Simulation summary

With r2SCAN+rVV10, we obtain for TbTe (Fm-3m) a mean Bader charge (Tb) of 1.53 e and a mean Bader charge (Te) of -1.53 e.

With r²SCAN, we obtain for BaSnB₁₂ (Fm3̄m) an energy above hull of 103 meV/atom, a cohesive energy of 5.83 eV/atom, a density of 4.23 g/cm³ and a formation energy with spin-orbit coupling of -0.146 eV/atom.

With r²SCAN, we obtain for RhPt (I41/amd) an absorption of a small sphere in water (400 to 700 nm) of 7.5 μm²/μm³ and an absorption of a small sphere in water (700 to 1350 nm) of 1.5 μm²/μm³.

Calculations on Ca₂PtSn₃ (Cm) with r²SCAN yield a mean interband ε2 from 800 to 2500 nm of 31.